Simulation summary

compound & system & theory & remark & result \\
\hline
Ti at the coincidence interface of Rh(111) with Ti(0001) & one solute atom per 1.00 nm², matched at 16:13 surface cells, rotated by 13.9°, Ti strained by 1.6% and 1.6% & RPBE & not checked against measurements; an idealized interface, with no sites tried inside the Ti & min E$_{seg}$ vs. substitutional solute in bulk Rh (E$_{seg}$ < 0: segregation favored) 0.15 eV \\
ZnSe (zinc selenide) & In atom occupying a Zn lattice site complexed with interstitial H (In$_{Zn}$–H$_{i}$), charge 0, C3v symmetry, local vibrational mode: the highest of 2, mainly a stretch of In-H & r2SCAN meta-GGA & - & H→D isotope shift of the defect's harmonic vibrational frequency -440.3 1/cm; H/D wavenumber ratio in the harmonic approximation on deuteration of the defect 1.409 \\
wurtzite Al$_{0.86}$B$_{0.14}$N(0001) capacitor with short-circuited Ta(111) electrodes & 8 cation planes thick, ordered alloy with zigzag chains of the rarer cation, bcc Ta strained to fit the film, single domain, at the interface that the polarization points toward & r²SCAN+rVV10 & not checked against measurements; an electrode reconstructed; an interface reacted & number of contacts per unit area between film N and electrode Ta atoms 5.4 per nm²; minimum distance between N in the film and Ta in the electrode 2.27 angstrom; mean interfacial bond length between film N and electrode Ta 2.45 angstrom; number of contacts per unit area between film Al and electrode Ta atoms 28.7 per nm²; minimum distance between Al in the film and Ta in the electrode 2.61 angstrom; mean interfacial bond length between film Al and electrode Ta 2.96 angstrom \\
5-layer stack of InSe in AbbA BccB AbbA CaaC AbbA stacking & sites lettered from the bottom, anions in capitals & rev-vdW-DF2 & not checked against measurements; sensitive to the choice of valence shells & layer-layer binding energy per vdW interface 15.86 meV Å⁻² \\
amorphous In-Zn oxide (In:Zn = 1:3) & O atom (bonded to 4 Zn; 3.86 Å from the defect) at an O vacancy holding two H (charge +2; as one H on metal and a hydroxyl; the missing O was bonded to 3 In and 1 Zn; nearest metals Zn at 1.7 Å, In at 2.0 Å, In at 2.6 Å, In at 3.0 Å and In at 3.6 Å) & LAK on r²SCAN geometries & such values missed their lab check; a learned potential made the glass & ¹⁷O C_Q -2.43 MHz \\
LiF(100) & ligand transfer F* + SiF2Cl2 → Cl* + SiF3Cl, which hands Cl to a top Li atom (originally bonded to 5 F), 1.18 nm² cell & rev-vdW-DF2//r²SCAN+rVV10 & r2SCAN+rVV10 missed its lab check on barriers; a lower path may exist & energy barrier from the adsorbed state 0.88 eV; energy of the transition state relative to the isolated reactants 0.60 eV; reverse activation energy from the adsorbed products 0.93 eV; overall barrier including desorption (largest rise from any state to a later one) 0.88 eV \\
(101) surface of α-cristobalite SiO$_{2}$ with 4.9 Q³ silanols per nm² & reaction Sn-O-H* + SiH3(NiPr2) → Sn-O-SiH3* + HNiPr2 (next cycle's ligand exchange; following O-H* + SnCl4 → O-SnCl3* + HCl and then O-SnCl3* + H2O → O-SnCl2(OH)* + HCl and then O-SnCl2(OH)* + H2O → O-SnCl(OH)2* + HCl and then O-SnCl(OH)2* + H2O → O-Sn(OH)3* + HCl; the grafted Sn is bonded to one O and one OH of the surface), 1.63 nm² cell & RPBE//r²SCAN+rVV10 & r2SCAN+rVV10 missed its lab check on barriers; a barrierless path may exist; other bonds change too; the starting surface has a lower form & reverse activation energy relative to the adsorbed products 1.28 eV; overall energy barrier including desorption (largest rise from any state to a subsequent one) 0.81 eV \\
Li-Y co-doped wurtzite ZnO with 4.17% Li and 4.17% Y on the cation sites & stress-free, one quasi-random Zn44Li2Y2O48 cell, uniform polarization reversal through the layered hexagonal structure & r²SCAN+rVV10 & - & V$_{TS}$ per cation 22.78 Å^3; c/a ratio at the transition state 1.304; calculated bandgap energy (at the transition state) 1.44 eV \\